Calculated properties

r²SCAN predicts that rhombohedral GeIrO3 [R-3] has a calculated VBM–CBM gap of 0.00 eV.

r2SCAN+U+rVV10 predicts that Cs3FeI5 [Pma2] has a calculated VBM–CBM gap of 1.50 eV.

HSE gives tetragonal Cs2TlInS4 [I-4] a calculated minimum vertical gap between the valence and conduction bands of 2.29 eV and a ρ of 4.42 g/cm3.

r2SCAN+U+rVV10 gives triclinic CoSbF6 [P-1] a net magnetization of 0.00 μB per atom.

r²SCAN gives trigonal Cu2MoO3 [P3] (no spin) an atomic volume of 14.3 Å³/atom.

r²SCAN gives orthorhombic Cr2Si [Pnma] an atomic volume of 13.1 Å³/atom.

r2SCAN+U predicts that monoclinic Na2CuCoF7 [C2/c] has an atomic volume of 12.3 Å³/atom.

r²SCAN gives monoclinic Cu3InO3 [C2/c] a net magnetization of 0.00 μB per atom.